Computed values

1. anatase (titania), V_Ti, net spin moment: 1 μB for charge -1, 0 μB for charge -2, metastable defect configuration for charge -1: HISS (remark: one charge is never the lowest (negative U); such values missed their lab check) vertical photoionization energy (electron release from charge -2) 3.97 eV
2. m-zirconium oxide, Mg_Zr, spin-polarized, total moment 1 μB at charge state -1 and 0 μB at charge state -2: HSE06 hybrid DFT (remark: one charge is never the lowest (negative U); the host also self-traps holes; such energies were too low in their lab check) vertical photoionization energy (hole release from charge -1) 2.47 eV
3. beta-silicon nitride, P_Si-Oᵢ, net spin moment: 1 μB for charge -2, 0 μB for charge -3, metastable defect configuration for charge -3: r2SCAN meta-GGA (remark: one charge is never the lowest (negative U); such energies were too low in their lab check) vertical photoionization energy (electron release from charge -3) 2.64 eV, vertical emission energy if radiative (hole capture at charge -3) 2.35 eV
4. wurtzite gallium(III) nitride, Li_Ga-Fᵢ, spin-polarized, total moment 1 μB at charge state -2 and 0 μB at charge state -3: HSE06 hybrid DFT (remark: the pair isn't bound at some charges; such energies were too low in their lab check) vertical photoionization energy (electron release from charge -3) 1.83 eV, vertical emission energy if radiative (hole capture at charge -3) 1.38 eV
5. cubic yttrium(III) oxide, F_O, net spin moment: 1 μB for charge 0, 0 μB for charge -1, metastable defect configuration for charge -1: HISS (remark: a lower electronic state was found; such values missed their lab check) vertical photoionization energy (electron release from charge -1) 1.11 eV
6. c-indium sesquioxide, Ca_In, 6-fold O-coordinated In site, mean distance 2.18 Å, total magnetic moment 2 μB for q = +1 and 1 μB for q = 0: HSE06 hybrid DFT (remark: the same atoms are lower as another defect; the host also self-traps holes; such energies were too low in their lab check) vertical photoionization energy (hole release from charge +1) 1.57 eV
7. Si2N2O (Cmc21), F on O's site, net spin 0 μB at charge +1 and 1 μB at charge 0: HSE06 hybrid DFT (remark: one charge is never the lowest (negative U); such energies were too low in their lab check) vertical photoionization energy (electron release from charge 0) 4.72 eV, vertical emission energy if radiative (hole capture at charge 0) 1.88 eV
8. hexagonal La2O3 (P-3m1), Co on La's site, net spin 5 μB at charge +3 and 6 μB at charge +2: HISS (remark: the same atoms are lower as another defect; may be a broken-symmetry spin state; the spin is unsure; the host also self-traps holes; such values missed their lab check) vertical photoionization energy (hole release from charge +3) 2.28 eV
9. cubic diamond (carbon), Pt_C, spin-polarized, total moment 3 μB at charge state -1 and 2 μB at charge state -2: HSE06 hybrid DFT (remark: such energies were too low in their lab check) vertical photoionization energy (electron release from charge -2) 0.25 eV, vertical emission energy if radiative (hole capture at charge -2) 5.04 eV
10. antiferrodistortive strontium titanium oxide, Re_Ti, spin-polarized, total moment 0 μB at charge state +3 and 1 μB at charge state +2: r2SCAN meta-GGA (remark: depends on the cell's size; may include a distortion of the host itself; such energies were too low in their lab check) vertical photoionization energy (electron release from charge +2) 1.50 eV, vertical emission energy if radiative (hole capture at charge +2) 0.80 eV
11. alpha-quartz silicon dioxide (P3₂21), P_Si-P_Si, spin-polarized, total moment 0 μB at charge state +2 and 1 μB at charge state +1: r2SCAN meta-GGA (remark: one charge is never the lowest (negative U); the pair isn't bound at some charges; such energies were too low in their lab check) vertical photoionization energy (electron release from charge +1) 6.47 eV, vertical emission energy if radiative (hole capture at charge +1) 0.13 eV
12. polar orthorhombic hafnium dioxide (Pca2₁), In_Hf, spin-polarized, total moment 1 μB at charge state -2 and 0 μB at charge state -3: DD-r2SCAN (remark: one charge is never the lowest (negative U); the same atoms are lower as another defect; such values missed their lab check) vertical photoionization energy (electron release from charge -3) 2.67 eV, vertical emission energy if radiative (hole capture at charge -3) 4.20 eV
13. h-boron nitride (P6₃/mmc), V_B, net spin moment: 1 μB for charge -2, 0 μB for charge -3, metastable defect configuration for charge -3: r2SCAN meta-GGA (remark: an unsure charge correction; such energies were too low in their lab check) vertical photoionization energy (electron release from charge -3) 0.89 eV, vertical emission energy if radiative (hole capture at charge -3) 3.89 eV
14. HZO (HfZrO₄) (Pc), Mg_Hf-V_O, 2Hf+1Zr-coordinated O site (mean 2.11 Å), net spin polarization 1 μB in the +1 charge state and 0 μB in the 0 charge state: HSE06 hybrid DFT (remark: one charge is never the lowest (negative U); the host also self-traps holes; such energies were too low in their lab check) vertical photoionization energy (hole release from charge +1) 2.14 eV
15. diamond cubic silicon (Fd3̄m), S_Si-Sb_Si, spin-polarized, total moment 0 μB at charge state +1 and 1 μB at charge state 0: HISS (remark: it has rearranged away from the named sites; depends on the cell's size; such values missed their lab check) vertical photoionization energy (electron release from charge 0) 0.08 eV, vertical emission energy if radiative (hole capture at charge 0) 1.33 eV, vertical photoionization energy (hole release from charge +1) 1.39 eV
16. zinc-blende GeSi (F4̄3m), Sb_Si-V_Si, ordered compound, not a random alloy, M_tot(q = -1) = 2 μB, M_tot(q = -2) = 1 μB: HISS (remark: the same atoms are lower as another defect; the spin is unsure; it has rearranged away from the named sites; such values missed their lab check) vertical photoionization energy (hole release from charge -1) 1.30 eV
17. beta-gallia (C2/m), Sb_Ga, 6-fold O-coordinated Ga site, mean distance 2.00 Å, total magnetic moment 0 μB for q = +2 and 1 μB for q = +1: r2SCAN meta-GGA (remark: one charge is never the lowest (negative U); such energies were too low in their lab check) vertical photoionization energy (electron release from charge +1) 1.38 eV
18. zinc-blende gallium(III) arsenide, N_As-Hᵢ, spin-polarized, total moment 0 μB at charge state +1 and 1 μB at charge state 0: DD-r2SCAN (remark: such values missed their lab check) vertical photoionization energy (electron release from charge 0) 0.87 eV, vertical emission energy if radiative (hole capture at charge 0) 0.48 eV, vertical photoionization energy (hole release from charge +1) 1.30 eV
19. wurtzite aluminum nitride (P6₃mc), Tc_Al, spin-polarized, total moment 5 μB at charge state -1 and 4 μB at charge state -2: r2SCAN meta-GGA (remark: such energies were too low in their lab check) vertical photoionization energy (electron release from charge -2) 1.20 eV, vertical emission energy if radiative (hole capture at charge -2) 3.70 eV
20. 4H-SiC (P63mc), Sc on Si's site next to vanadium (V, which isn't a vacancy) on Si's site, on the quasi-cubic site of Si and the quasi-cubic site of Si, net spin 1 μB at charge -1 and 2 μB at charge -2: HSE06 hybrid DFT (remark: the pair isn't bound at some charges; such energies were too low in their lab check) vertical photoionization energy (electron release from charge -2) 0.85 eV, vertical emission energy if radiative (hole capture at charge -2) 2.29 eV, vertical photoionization energy (hole release from charge -1) 3.11 eV
21. rutile stannic oxide (P4₂/mnm), V_Sn, net spin moment: 1 μB for charge -1, 2 μB for charge -2, metastable defect configuration for charge -1: HSE06 hybrid DFT (remark: may be a broken-symmetry spin state; one charge is never the lowest (negative U); such energies were too low in their lab check) vertical photoionization energy (electron release from charge -2) 2.12 eV, vertical emission energy if radiative (hole capture at charge -2) 0.74 eV
22. IGZO (InGaZnO₄) (P2/m), Hf_In-Oᵢ, cations ordered, In site, first shell of 6 O with mean distance 2.19 Å, m_tot = 1 μB at q = 0 and 0 μB at q = -1: HSE06 hybrid DFT (remark: one charge is never the lowest (negative U); such energies were too low in their lab check) vertical photoionization energy (electron release from charge -1) 2.07 eV, vertical emission energy if radiative (hole capture at charge -1) 0.95 eV
23. 2H-tungsten diselenide, Cl_Se, spin-polarized, total moment 0 μB at charge state +1 and 1 μB at charge state 0: HSE06 hybrid DFT (remark: such energies were too low in their lab check) vertical photoionization energy (electron release from charge 0) 0.63 eV, vertical emission energy if radiative (hole capture at charge 0) 0.81 eV